r2SCAN meta-GGA run on cubic NaLaW2O6 in #225 finished: ΔH_f = -2.4 eV per atom
r2SCAN meta-GGA run on rhombohedral TlSbTe2 in #166 finished: ΔH_f = -0.3 eV per atom
r2SCAN+rVV10 run on BaPb2S3 in P-3m1 finished: ΔH_f = -1.2 eV per atom
r2SCAN meta-GGA run on LiLaSnSi in Cmcm finished: ΔH_f = -0.7 eV per atom
r2SCAN+rVV10 run on orthorhombic LaLuSe3 in #63 finished: ΔH_f = -2.2 eV per atom
r2SCAN meta-GGA run on thiospinel CuV2S4 finished: ΔH_f = -1.0 eV per atom
DFT (PBEsol) run on trigonal LaSnTaO6 in #150 finished: ΔH_f = -2.7 eV per atom
r2SCAN meta-GGA run on cubic Co3ZnN in #221 finished: ΔH_f = -0.1 eV per atom
r2SCAN+rVV10 run on monoclinic LuYC2OBr2 in #8, non-spin-polarized finished: ΔH_f = -1.5 eV per atom
r2SCAN meta-GGA run on Sr2ZnTeO6 in I4/m finished: ΔH_f = -2.2 eV per atom
r2SCAN meta-GGA run on Sr2BiNbO6 in P21/c finished: ΔH_f = -2.7 eV per atom
DFT (PBEsol) run on rhombohedral LiWO3 in #161 finished: ΔH_f = -2.2 eV per atom
r2SCAN+rVV10 run on SrInI in P-3m1 finished: ΔH_f = -1.2 eV per atom
r2SCAN meta-GGA run on RbZnAlP2 in Cccm finished: ΔH_f = -0.7 eV per atom
r2SCAN meta-GGA run on TlY2GaS4 in R-3m finished: ΔH_f = -1.6 eV per atom
r2SCAN+rVV10 run on monoclinic CsSnH2F3 in #12 finished: ΔH_f = -1.8 eV per atom
r2SCAN+rVV10 run on tetragonal AgReO2F4 in #113 finished: ΔH_f = -1.9 eV per atom
r2SCAN+D4 run on orthorhombic TiO(OH)2 in #46 finished: ΔH_f = -2.2 eV per atom
r2SCAN meta-GGA run on orthorhombic NaOH in #31 finished: ΔH_f = -1.4 eV per atom; vs experiment: NaOH (Cmcm): formation enthalpy -425.61 kJ/mol (298.15 K)
r2SCAN meta-GGA run on tetragonal TiW2 in #139 finished: ΔH_f = 0.0 eV per atom
r2SCAN+D4 run on trigonal PtTiS4 in #164 finished: ΔH_f = -1.0 eV per atom
r2SCAN+rVV10 run on cubic Ti3Rh in #223 finished: ΔH_f = -0.4 eV per atom
r2SCAN meta-GGA run on tetragonal ordered Li2Ba0.5Ca0.5Pt2 in #123 finished: ΔH_f = -0.7 eV per atom
r2SCAN meta-GGA run on monoclinic LiCa2SiN3 in #12 finished: ΔH_f = -1.2 eV per atom
r2SCAN meta-GGA run on tetragonal BaMn2Bi2 in #139 finished: ΔH_f = -0.5 eV per atom
r2SCAN+rVV10 run on orthorhombic LiSc3Zn8 in #47 finished: ΔH_f = -0.3 eV per atom
r2SCAN+rVV10 run on triclinic CsSnS3 in #2 finished: ΔH_f = -0.9 eV per atom
r2SCAN meta-GGA run on tetragonal LiTc2B2 in #127 finished: ΔH_f = -0.4 eV per atom
r2SCAN+rVV10 run on orthorhombic ZnGa2GeN4 in #31 finished: ΔH_f = -0.6 eV per atom
r2SCAN+rVV10 run on cubic K2GeH6 in #225 finished: ΔH_f = -0.1 eV per atom
r2SCAN meta-GGA run on YPdSi3 in I4mm finished: ΔH_f = -0.6 eV per atom
r2SCAN meta-GGA run on orthorhombic Li2O2 in #71 finished: ΔH_f = -1.5 eV per atom; vs experiment: Li2O2 (P63/mmc): formation enthalpy -634.3 kJ/mol, or -1.644 eV/atom (298.15 K)